DFT results

NaFeAmWO₆ [P2₁] by r2SCAN+U => ΔHf -2.42 eV per atom
SrRh₄Sn₆ [I4̄2m] by r²SCAN => mean net atomic charge of Sr from Bader analysis 1.37 e, mean net atomic charge of Rh from Bader analysis -0.87 e, mean net atomic charge of Sn from Bader analysis 0.35 e
Zn2NiWO6 [P21/c] by r2SCAN+U => mean atoms-in-molecules (AIM) basin volume for Zn 9.1 Å^3, mean atoms-in-molecules (AIM) basin volume for Ni 8.8 Å^3, mean atoms-in-molecules (AIM) basin volume for W 8.4 Å^3, mean atoms-in-molecules (AIM) basin volume for O 11.2 Å^3
Pd₂SnSb [Pmma] by r²SCAN => ρ × λ (worst axis) 13.9 ×10⁻¹⁶ Ω m²
Ca₂InSbN [P4/mmm] by r²SCAN => elastic constant C11 111 GPa, elastic constant C12 30.6 GPa, elastic constant C13 37.0 GPa, elastic constant C33 130 GPa, elastic constant C44 43.7 GPa, elastic constant C66 43.7 GPa
V₅Zn₂C₃ [R3̄m] by r²SCAN => mean net atomic charge of V from Bader analysis 1.27 e, mean net atomic charge of Zn from Bader analysis -0.53 e, mean net atomic charge of C from Bader analysis -1.76 e
CdPuO₂(TeO₃)₂ [C2/m] by r2SCAN+rVV10 => shortest Pu–O bond length 1.76 Å, shortest Te–O bond length 1.85 Å, shortest Cd–O bond length 2.22 Å
KMoP₂O₇ [P2₁/c] by HSE => calculated minimum direct band gap 4.14 eV